Formula & Symmetry & Functional & Harmonic mean of the directional hole effective masses [m_e] \\
\hline
AuCsTe & Cmcm, orthorhombic & r2SCAN & 0.692 \\